Simulation summary

1. K2MnSe2 (#72): Boltzmann equation in r²SCAN (remark: without scattering by spins) κL anisotropy (max/min) at 300 K from the r²SCAN phonon BTE 2.28, κ_lat along the lowest-conductivity axis (T = 300 K, BTE, r²SCAN) 0.76 W m-1 K-1, r2SCAN direction-averaged lattice thermal conductivity κL at 300 K 1.2 W m-1 K-1
2. CaCd2ZnSe4 (I-4): Boltzmann equation in r²SCAN+rVV10 κL anisotropy (max/min) at 300 K from the r²SCAN phonon BTE 1.29, κ_lat along the lowest-conductivity axis (T = 300 K, BTE, r²SCAN) 1.63 W m-1 K-1, mean relative phonon linewidth at 300 K (dispersion-corrected r2SCAN) 2.4 %, directionally averaged lattice thermal conductivity κL at 300 K from the r2SCAN phonon BTE 1.95 W m-1 K-1
3. Sr2CuCoN2 (#47): Boltzmann equation in r²SCAN (remark: without scattering by electrons or spins) κL anisotropy (max/min) at 300 K from the r²SCAN phonon BTE 5.53, κ_lat along the lowest-conductivity axis (T = 300 K, BTE, r²SCAN) 5.90 W m-1 K-1, directionally averaged lattice thermal conductivity κL at 300 K from the r2SCAN phonon BTE 20.28 W m-1 K-1
4. defect chalcopyrite HgAl2Te4: Boltzmann equation in r²SCAN+rVV10 κL anisotropy (max/min) at 300 K from the r²SCAN phonon BTE 1.05, κ_lat along the lowest-conductivity axis (T = 300 K, BTE, r²SCAN) 1.83 W m-1 K-1, mean relative phonon linewidth at 300 K (dispersion-corrected r2SCAN) 1.3 %, directionally averaged lattice thermal conductivity κL at 300 K from the r2SCAN phonon BTE 1.89 W m-1 K-1
5. BiMnS2Cl (Pnma): Boltzmann equation in r²SCAN (remark: without scattering by spins) κL anisotropy (max/min) at 300 K from the r²SCAN phonon BTE 2.21, κ_lat along the lowest-conductivity axis (T = 300 K, BTE, r²SCAN) 0.92 W m-1 K-1, r2SCAN direction-averaged lattice thermal conductivity κL at 300 K 1.39 W m-1 K-1
6. MgP4 (magnesium tetraphosphide) (#14): Boltzmann equation in r²SCAN+rVV10 κL anisotropy (max/min) at 300 K from the r²SCAN phonon BTE 1.54, κ_lat along the lowest-conductivity axis (T = 300 K, BTE, r²SCAN) 6.61 W m-1 K-1, mean relative phonon linewidth at 300 K (dispersion-corrected r2SCAN) 1.0 %, directionally averaged lattice thermal conductivity κL at 300 K from the r2SCAN phonon BTE 8.47 W m-1 K-1
7. ordered Hg0.5Zn0.5GeAs2 (#82): Boltzmann equation in r²SCAN+rVV10 (remark: without scattering by electrons) κL anisotropy (max/min) at 300 K from the r²SCAN phonon BTE 1.13, κ_lat along the lowest-conductivity axis (T = 300 K, BTE, r²SCAN) 4.31 W m-1 K-1, isotropically averaged lattice contribution to the thermal conductivity at 300 K (vdW-corrected r2SCAN) 4.68 W m-1 K-1
8. Cr4SiSe8 (#216): Boltzmann equation in r²SCAN (remark: without scattering by spins) κL anisotropy (max/min) at 300 K from the r²SCAN phonon BTE 1.00, κ_lat along the lowest-conductivity axis (T = 300 K, BTE, r²SCAN) 7.69 W m-1 K-1, r2SCAN direction-averaged lattice thermal conductivity κL at 300 K 7.69 W m-1 K-1
9. MgAlCrS4 (Imma): Boltzmann equation in r²SCAN+rVV10 (remark: without scattering by spins) κL anisotropy (max/min) at 300 K from the r²SCAN phonon BTE 1.20, κ_lat along the lowest-conductivity axis (T = 300 K, BTE, r²SCAN) 13.93 W m-1 K-1, isotropically averaged lattice contribution to the thermal conductivity at 300 K (vdW-corrected r2SCAN) 15.22 W m-1 K-1
10. B3 magnesium sulfide: Boltzmann equation in r²SCAN+rVV10 κL anisotropy (max/min) at 300 K from the r²SCAN phonon BTE 1.00, κ_lat along the lowest-conductivity axis (T = 300 K, BTE, r²SCAN) 41.91 W m-1 K-1, mean relative phonon linewidth at 300 K (dispersion-corrected r2SCAN) 0.7 %, directionally averaged lattice thermal conductivity κL at 300 K from the r2SCAN phonon BTE 41.91 W m-1 K-1
11. orthorhombic gadolinium aluminate: Boltzmann equation in r²SCAN (remark: without scattering by spins) κL anisotropy (max/min) at 300 K from the r²SCAN phonon BTE 1.30, κ_lat along the lowest-conductivity axis (T = 300 K, BTE, r²SCAN) 8.60 W m-1 K-1, directionally averaged lattice thermal conductivity κL at 300 K from the r2SCAN phonon BTE 9.91 W m-1 K-1, r2SCAN orientationally averaged lattice thermal conductivity κ_lat for 20 nm grains at 300 K 3.79 W m-1 K-1
12. BaSrCoN2 (C2/m): Boltzmann equation in r²SCAN (remark: without scattering by spins) κL anisotropy (max/min) at 300 K from the r²SCAN phonon BTE 1.42, κ_lat along the lowest-conductivity axis (T = 300 K, BTE, r²SCAN) 1.90 W m-1 K-1, directionally averaged lattice thermal conductivity κL at 300 K from the r2SCAN phonon BTE 2.27 W m-1 K-1